Simulation summary

Compound, Symmetry, Theory, Result, experiment
Cu16Zn8GeSi8Te15S16, P1, r2SCANh, density 5.09 g/cm³, -
Pd3PbSnGe, Pnma, DFT (r2SCAN), density 10.33 g/cm³; energy above competing phases 64 meV/atom; cohesive energy 4.06 eV/atom; states at Fermi level 0.33 per eV per atom, -
Co6Zn2N, Fm-3m, DFT (r2SCAN), density 8.60 g/cm³; energy above competing phases 80 meV/atom; cohesive energy 3.97 eV/atom; states at Fermi level 0.74 per eV per atom, -
ScIn2GaO6, Pna2_1, DFT (r2SCAN), density 5.88 g/cm³; energy above competing phases 51 meV/atom; cohesive energy 5.23 eV/atom, -
Er3Ru2GaGe2, C2/m, DFT (r2SCAN), density 9.77 g/cm³; states at Fermi level 0.58 per eV per atom, -
W2O5, P-1, DFT (r2SCAN), density 9.14 g/cm³; energy above competing phases 33 meV/atom; cohesive energy 6.52 eV/atom; states at Fermi level 0.18 per eV per atom, -
BiTa6O10(AsO4)5, P2, r2SCAN+rVV10, density 6.85 g/cm³; energy above competing phases 69 meV/atom; cohesive energy 5.82 eV/atom, -
NbNi4Bi, P4/nmm, DFT (r2SCAN), density 9.61 g/cm³; energy above competing phases 15 meV/atom; cohesive energy 4.73 eV/atom; states at Fermi level 0.31 per eV per atom, -
double perovskite LiLa2MoO6, -, r2SCAN+U, density 6.27 g/cm³; energy above competing phases -1 meV/atom, -
Ac2FeAlO6, Fm-3m, DFT (r2SCAN), density 8.72 g/cm³; energy above competing phases 13 meV/atom; cohesive energy 6.41 eV/atom, -
InI, Fm-3m, hybrid DFT (HSE06), density 4.60 g/cm³, InI (Cmcm): density 5310 kg/m³
BaThSiO5, P2_1/c, DFT (r2SCAN), density 6.38 g/cm³; energy above competing phases 111 meV/atom; cohesive energy 6.84 eV/atom, -